| formula | symmetry | case | theory | result |
|---|---|---|---|---|
| Cs3RbK2P2 | P3m1 | - | HSE06 | theoretical band gap 0.68 eV |
| ZrNi6Ge6 | P6/mmm, No. 191 | - | PBEsol | elastic constant C33 383.5 GPa; elastic constant C44 68.88 GPa; Poisson's ratio (Hill average) 0.313; longitudinal speed of sound in a polycrystal 5.586 km/s; transverse speed of sound in a polycrystal 2.912 km/s; elastic Debye temperature 411.3 K |
| AuAsSe4 | C2/c | - | PBEsol | volume 26.4 Å³ per atom |
| Co4Cu5 | I4/mmm, No. 139 | lattice fixed to that of Pd4Cu5 | PBEsol | density of states within about 0.2 eV of the Fermi level 1.010 states/eV per atom; spin polarisation near the Fermi level -68.03 %; largest spin moment on one atom 1.768 μB |